Computed values

| Crystal | Space group | Theory | Result |
|---|---|---|---|
| alpha-Y2Si2O7 | - | evGW0 from r²SCAN | lowest direct quasiparticle bandgap at the evGW₀ level 8.10 eV |
| thulium tin oxide Tm2Sn2O7 | Fd-3m | r2SCAN | formation energy from the elements -2.88 eV atom⁻¹ |